First-principles data

formula; space group; system; theory; remark; result
TiBrClI2; Cmmm, No. 65; superlattice, 1/1 stacking; r2SCAN meta-GGA; doubtful: it includes the strain energy of another functional's geometry; formation energy -1.30 eV per atom
FeCo3Ga2; Cmmm, No. 65; -; PET-OMat-S (machine-learned potential); -; bulk modulus 168 GPa
Zn2SeS; P-4m2, No. 115; superlattice, 1/1 stacking; HSE06 hybrid DFT; -; calculated band gap 2.68 eV
Cr2Rh; Fd-3m, No. 227; -; HSE06 hybrid DFT; -; density of states within about 0.4 eV of the Fermi level 0.504 states/eV per atom
Cs2LuScTe4; R-3m, No. 166; superlattice, 1/1 stacking; HSE12s; -; calculated band gap 1.81 eV
PtWSe4; R-3m; 2 + 2 superlattice; HSE06 hybrid DFT; -; calculated band gap 0.00 eV
TiNbMoRu4Ag; P4/mmm, No. 123; superlattice, 1/1 stacking; rSCAN; -; density of states within about 0.4 eV of the Fermi level 0.517 states/eV per atom
Pb2HfZrO6; Amm2, No. 38; superlattice, 2/2 stacking; MACE-MPA-0+D3(BJ) (machine-learned potential); -; volume 14.7 Å³ per atom